When the Y-Ru-In compound Y3RuIn (Pm-3m) is calculated with the RPA on formation and cohesion (on r2SCAN's orbitals) (remark: from fcc In), the formation energy by the RPA is -0.12 eV per atom.
We ran r2SCAN on SnPt2Sb2Te (P21) (NSP calculation) and found that its formation energy is -0.5 eV/atom.